rev-vdW-DF2 predicts that Zr(CH3)Cp2 adsorbed on Si-terminated ZrSi2(021) (axes c < a < b) has a minimum adsorbate–surface Zr–Si distance of 2.91 Å, a minimum adsorbate–surface C–Si distance of 1.96 Å, a minimum adsorbate–surface C–Zr distance of 2.81 Å, a longest zirconium-carbon bond length in the adsorbate of 2.82 Å, a d_Zr–H of the adsorbed species of 2.20 Å and a longest intra-adsorbate C-C bond length of 1.42 Å.